r2SCAN run on Hf3ZrTi2N6 (space group P1) finished: density of states within about 0.4 eV of the Fermi level = 0.352 states/eV per atom
r2SCAN run on Ga13N2 (space group R-3m) finished: density of states within about 0.4 eV of the Fermi level = 0.175 states/eV per atom, shear modulus (Hill average) = 38.12 GPa, Young's modulus (Hill average) = 97.88 GPa, elastic constant C11 = 125.0 GPa, elastic constant C12 = 45.99 GPa, elastic constant C13 = 45.48 GPa